Simulation summary

r²SCAN predicts that Ba2N5W2 (No. 14) has a formation energy of -0.91 eV atom⁻¹.